r2SCAN+D3(BJ)-ATM predicts that a P_In⁰ center (site 3 of 3) in In₃Ga₄P₅As₂ (Cm) (42-atom cell) has a net spin moment of the cell of 0.000 μB and a largest spin moment on one atom of 0.000 μB.
DFT (PBEsol) gives an As_C center in BaCF (C2/m) (1 in 8) a net spin moment of the cell of 1 μB and a largest spin moment on one atom of 0.221 μB.